## monoclinic zirconia in P2<sub>1</sub>/c, monoclinic, Mg<sub>Zr</sub>-Ta<sub>Zr</sub> associate, charge 0, spin 1/2, about C1 symmetry, nucleus: Ta with 7 O at 1.87 to 2.29 Å, part of the defect, 4.26 Å from the atom with the most spin
HSE06 results
remark: transition-metal guests' couplings missed their lab check; this charge is never the stable one; the PAW potential made test molecules' isotropic parts too large; the isotropic part lacks core polarization; in a test radical the isotropic part was over 25% off the all-electron value
isotropic part a<sub>iso</sub> of the ¹⁸¹Ta hyperfine tensor: -0.34 MHz

## F interstitial in a stack of monoclinic HfO<sub>2</sub>(001) between two TiN(111) electrodes, 1.3 Å from the outermost electrode layer at interface 1, areal density 6.3×10¹³ cm⁻²
LAK results
remark: one site in one model
electron transfer to the electrode from the defect (QTAIM/Bader), number of electrons: -0.46
Bader effective charge of the F atom (negative = electrons gained): -0.85 e

## m-hafnium oxide, La<sub>Hf</sub>-Sn<sub>Hf</sub> associate, charge 0, spin 1/2, about C1 symmetry, nucleus: O with 3 Hf at 2.05 to 2.12 Å, 2.7 Å from the atom with the most spin
r2SCAN on HSE06 geometries results
¹⁷O quadrupole coupling constant: 0.53 MHz
atomic spin population (Voronoi partitioning): 0.031 electrons

## reaction Ru(C6H6)(chd)* → Ru(cyclo[CH2CHCHCHCHCH])(C6H6)* + H* on Ru(0001) precovered with 7.5 CO per nm², 1.59 nm² cell, chd: 1,3-cyclohexadiene
RPBE//rev-vdW-DF2 results
remark: any barrier to entering the layer is left out
saddle-point energy with respect to the gaseous reactant: 1.35 eV